Calculated properties

the formation of Pt(CH$_{2}$)(CH$_{3}$)(CO)$_{2}$ and H$_{2}$O from Pt(CH$_{3}$)$_{2}$(CO)$_{2}$ and OH via gas-phase abstraction was studied in r2SCAN-D4//ωB97X-D3(BJ) (remark: the same calculation in ωB97M-V missed its lab check on activation energies), where its activation enthalpy ΔH‡ at 298 K for the doublet pathway from isolated reactants equals -25.3 kJ mol⁻¹.
Within r2SCAN-D4//ωB97X-D3(BJ), the gas-phase ligand exchange Mo((CH3)3CN)2(N(CH3)2)2 + SiH2Cl2 → MoH((CH3)3CN)2(N(CH3)2) + SiHCl2N(CH3)2 (remark: not checked against measurements) is found to have a ΔH‡ (298 K, singlet path, vs. separated reactants) of -7.8 kJ mol⁻¹.
the gas-phase protolysis W(CH3O)2Br3 + CH3OH → W(CH3O)3Br2 + HBr was studied in r2SCAN-D4//ωB97X-D3(BJ) (remark: the same calculation in ωB97M-V missed its lab check on activation energies; the saddle lies below the separated products; strong spin-orbit coupling is left out), where its activation enthalpy ΔH‡ at 298 K for the doublet pathway from isolated reactants equals -11.6 kJ mol⁻¹.
Within PW6B95-D3(BJ)//ωB97X-D3(BJ), the formation of IrH(Me-amd)(SiHCl$_{2}$)(CO)$_{2}$ from Ir(Me-amd)(CO)$_{2}$ and SiH$_{2}$Cl$_{2}$ by gas-phase oxidative addition (Me-amd: N,N'-dimethylacetamidinate) (remark: the same calculation in ωB97M-V missed its lab check on activation energies) is found to have a ΔH‡ (298 K, singlet path, vs. separated reactants) of 26.7 kJ mol⁻¹.
Within r2SCAN-D4//ωB97X-D3(BJ), the gas-phase oxidative addition Cu(acac) + NH3 → CuH(acac)(NH2) (acac: acetylacetonate) (remark: the same calculation in ωB97M-V missed its lab check on activation energies) is found to have an enthalpy barrier at 298 K with respect to the free reactants on the triplet potential energy surface of 188.1 kJ mol⁻¹.
Within r2SCAN-D4//ωB97X-D3(BJ) (ωB97X-V for some structures), the gas-phase ligand-exchange reaction WOF$_{4}$ + SiH$_{2}$Cl$_{2}$ → WH(O)F$_{3}$ + SiHCl$_{2}$F (remark: not checked against measurements) is found to have a ΔH‡ (298 K, singlet path, vs. separated reactants) of 70.2 kJ mol⁻¹.
the gas-phase ligand-exchange reaction SiHF$_{3}$ + BH$_{3}$ → SiH$_{2}$F$_{2}$ + BH$_{2}$F was studied in ωB97M-V//ωB97X-D3(BJ) (remark: not checked against measurements), where its ΔH‡ (298 K, singlet path, vs. separated reactants) equals 55.5 kJ mol⁻¹.
Within ωB97M-V//ωB97X-D3(BJ), the gas-phase abstraction reaction of O atoms with SiH$_{3}$N(CH$_{3}$)$_{2}$ to give SiH$_{3}$N(CH$_{2}$)(CH$_{3}$) and OH (remark: this method missed its lab check on activation energies) is found to have an enthalpy barrier at 298 K with respect to the free reactants on the triplet potential energy surface of -5.6 kJ mol⁻¹.
the gas-phase abstraction Ru(chd)(CO)3 + O → Ru(cyclo[CH2CHCHCHCHCH])(CO)3 + OH (chd: 1,3-cyclohexadiene) was studied in PBE0-D3(BJ)//ωB97X-D3(BJ) (remark: the same calculation in ωB97M-V missed its lab check on activation energies; the saddle lies below the separated products; a far lower saddle may exist), where its enthalpy barrier at 298 K with respect to the free reactants on the triplet potential energy surface equals -93.8 kJ mol⁻¹.
Within CCSD(T)//ωB97X-D3(BJ), the gas-phase formation of SiH(CH$_{3}$)(OCH$_{3}$)$_{2}$ and CH$_{4}$ from SiH(CH$_{3}$)$_{2}$(OCH$_{3}$) and CH$_{3}$OH by protonolysis (remark: the same calculation in ωB97M-V missed its lab check on activation energies) is found to have a ΔH‡ (298 K, singlet path, vs. separated reactants) of 156.2 kJ mol⁻¹.
the gas-phase silylation Co(acac)2 + SiH2Cl2 → Co(SiHCl2)(acac) + Hacac (Hacac: acetylacetone (enol), acac: acetylacetonate) was studied in ωB97M-V//ωB97X-D3(BJ) (remark: not checked against measurements; the saddle lies below the separated products), where its ΔH‡(298 K) from separated reactants on the quartet surface equals 145.2 kJ mol⁻¹.
Within CCSD(T)//ωB97X-D3(BJ), the gas-phase formation of Si(CH$_{3}$)$_{2}$(OCH$_{3}$)$_{2}$ and CH$_{4}$ from Si(CH$_{3}$)$_{3}$(OCH$_{3}$) and CH$_{3}$OH by protonolysis (remark: the same calculation in ωB97M-V missed its lab check on activation energies) is found to have a ΔH‡ (298 K, singlet path, vs. separated reactants) of 164.3 kJ mol⁻¹.
the vapor-phase oxidative addition (OA) step RhCl3 + Cl2 → RhCl5 was studied in PBE0-D3(BJ)//ωB97X-D3(BJ) (remark: the same calculation in ωB97M-V missed its lab check on activation energies; a ground state's spin is unsure; spin-contaminated), where its ΔH‡ (298 K, singlet path, vs. separated reactants) equals 25.8 kJ mol⁻¹.
Sc(N(CH$_{3}$)$_{2}$)3 + H → Sc(CH$_{3}$NCH$_{2}$)(N(CH$_{3}$)$_{2}$)2 + H$_{2}$ (gas-phase abstraction) was studied in ωB97M-V//ωB97X-D3(BJ) (remark: this method missed its lab check on activation energies), where its activation enthalpy ΔH‡ at 298 K for the doublet pathway from isolated reactants equals -28.2 kJ mol⁻¹.
Within ωB97M-V//ωB97X-D3(BJ), the gas-phase abstraction Zn(C2H5)2 + NH2 → Zn(C2H4)(C2H5) + NH3 (remark: this method missed its lab check on activation energies) is found to have an activation enthalpy ΔH‡ at 298 K for the doublet pathway from isolated reactants of -24.3 kJ mol⁻¹.
the reaction of MoF$_{5}$ with SiHCl$_{3}$ to form Mo(SiCl$_{3}$)F$_{4}$ and HF in the gas phase was studied in PBE0-D3(BJ)//ωB97X-D3(BJ) (ωB97X-V for some structures) (remark: not checked against measurements), where its activation enthalpy ΔH‡ at 298 K for the doublet pathway from isolated reactants equals 134.6 kJ mol⁻¹.
Within ωB97M-V//ωB97X-D3(BJ), the gas-phase protolysis MoCp2Cl2 + HI → MoCp2ClI + HCl (remark: this method missed its lab check on activation energies; spin-contaminated) is found to have a ΔH‡ (298 K, singlet path, vs. separated reactants) of 69.3 kJ mol⁻¹.
Within PW6B95-D3(BJ)//ωB97X-D3(BJ), the gas-phase Cp protonolysis CpRh(CH2=CHCH=CH2) + PH$_{3}$ → Rh(CH$_{2}$CHCHCH$_{2}$)(PH$_{2}$) + CpH (remark: the same calculation in ωB97M-V missed its lab check on activation energies; the saddle lies below the separated products) is found to have a ΔH‡ (298 K, singlet path, vs. separated reactants) of 125.2 kJ mol⁻¹.
the gas-phase protolysis Si(OCH3)2(OH)2 + H2O → Si(OCH3)(OH)3 + CH3OH was studied in PW6B95-D3(BJ)//ωB97X-D3(BJ) (remark: the same calculation in ωB97M-V missed its lab check on activation energies), where its ΔH‡ (298 K, singlet path, vs. separated reactants) equals 75.1 kJ mol⁻¹.
the gas-phase reaction Ru(C2H5)Cp(CO)2 + Si(NH2)(OSiH3)3 → Ru(NH2)Cp(CO)2 + Si(OSiH3)3(CH2CH3) (second reactant: a molecular model of an amino group on oxide; surface modeled: silicon oxynitride) was studied in r2SCAN-D4//ωB97X-D3(BJ) (remark: not checked against measurements; part of the path wasn't followed, so the barrier may be higher), where its ΔH‡ (298 K, singlet path, vs. separated reactants) equals 247.4 kJ mol⁻¹.
the gas-phase ligand-exchange reaction ZnCl$_{2}$ + SiH$_{2}$I$_{2}$ → ZnClI + SiH$_{2}$ClI was studied in r2SCAN-D4//ωB97X-D3(BJ) (remark: not checked against measurements), where its ΔH‡ (298 K, singlet path, vs. separated reactants) equals 28.4 kJ mol⁻¹.
Within PW6B95-D3(BJ)//ωB97X-D3(BJ), the gas-phase protolysis MoH2Cp2 + HN(CH3)2 → MoH(N(CH3)2)Cp2 + H2 (remark: the same calculation in ωB97M-V missed its lab check on activation energies) is found to have a ΔH‡ (298 K, singlet path, vs. separated reactants) of 267.4 kJ mol⁻¹.
Within PBE0-D3(BJ)//ωB97X-D3(BJ), the gas-phase formation of WBrCl$_{5}$ and HCl from WCl$_{6}$ and HBr by protonolysis (remark: the same calculation in ωB97M-V missed its lab check on activation energies) is found to have a ΔH‡ (298 K, singlet path, vs. separated reactants) of 106.8 kJ mol⁻¹.
Within PW6B95-D3(BJ)//ωB97X-D3(BJ), the gas-phase formation of BI$_{3}$ and HBr from BBrI$_{2}$ and HI by protonolysis (remark: the same calculation in ωB97M-V missed its lab check on activation energies) is found to have a ΔH‡ (298 K, singlet path, vs. separated reactants) of 82.3 kJ mol⁻¹.
Within r2SCAN-D4//ωB97X-D3(BJ), the gas-phase formation of SiI$_{3}$OCH$_{3}$ and CH$_{3}$OH from SiI$_{2}$(OCH$_{3}$)$_{2}$ and HI by protonolysis (remark: the same calculation in ωB97M-V missed its lab check on activation energies) is found to have a ΔH‡ (298 K, singlet path, vs. separated reactants) of 82.0 kJ mol⁻¹.
the gas-phase formation of Si(CH$_{3}$)$_{2}$(NH$_{2}$)$_{2}$ and CH$_{4}$ from Si(CH$_{3}$)$_{3}$(NH$_{2}$) and NH$_{3}$ by protonolysis was studied in PW6B95-D3(BJ)//ωB97X-D3(BJ) (remark: the same calculation in ωB97M-V missed its lab check on activation energies), where its ΔH‡ (298 K, singlet path, vs. separated reactants) equals 190.3 kJ mol⁻¹.
Within r2SCAN-D4//ωB97X-D3(BJ), the gas-phase ligand exchange SiH(CH3)3 + Si(CH3)3(N(CH3)2) → SiH(CH3)2(N(CH3)2) + Si(CH3)4 (remark: not checked against measurements) is found to have a ΔH‡ (298 K, singlet path, vs. separated reactants) of 228.4 kJ mol⁻¹.
Within r2SCAN-D4//ωB97X-D3(BJ), the gas-phase reaction of CoCl$_{2}$ with CH$_{3}$CH$_{2}$I giving the oxidative-addition product Co(C$_{2}$H$_{5}$)Cl$_{2}$I (remark: the same calculation in ωB97M-V missed its lab check on activation energies; the saddle lies below the product; backside and radical paths weren't searched) is found to have a ΔH‡(298 K) from separated reactants on the quartet surface of -9.9 kJ mol⁻¹.
the gas-phase protolysis IrH(PF3)4 + HCl → IrCl(PF3)4 + H2 was studied in PBE0-D3(BJ)//ωB97X-D3(BJ) (remark: the same calculation in ωB97M-V missed its lab check on activation energies; a lower saddle may exist), where its ΔH‡ (298 K, singlet path, vs. separated reactants) equals 183.2 kJ mol⁻¹.
Within CCSD(T)//ωB97X-D3(BJ), the gas-phase protolysis Sn(CH3)(OH)3 + H2O → Sn(OH)4 + CH4 (remark: the same calculation in ωB97M-V missed its lab check on activation energies; its basis overbinds saddles with such heavy atoms, so the barrier is probably too low) is found to have a ΔH‡ (298 K, singlet path, vs. separated reactants) of 129.2 kJ mol⁻¹.
Within PW6B95-D3(BJ)//ωB97X-D3(BJ), the gas-phase reaction of Ru(CH$_{2}$CHCH$_{2}$)$_{2}$ with NH$_{3}$ giving the oxidative-addition product RuH(CH$_{2}$CHCH$_{2}$)$_{2}$(NH$_{2}$) (remark: the same calculation in ωB97M-V missed its lab check on activation energies) is found to have a ΔH‡ (298 K, singlet path, vs. separated reactants) of 22.3 kJ mol⁻¹.
Within PW6B95-D3(BJ)//ωB97X-D3(BJ), the gas-phase insertion Pt(CH3)3Cp + SiF2 → Pt(SiF2CH3)(CH3)2Cp (remark: the same calculation in ωB97M-V missed its lab check on activation energies; spin-contaminated) is found to have a ΔH‡ (298 K, singlet path, vs. separated reactants) of 82.1 kJ mol⁻¹.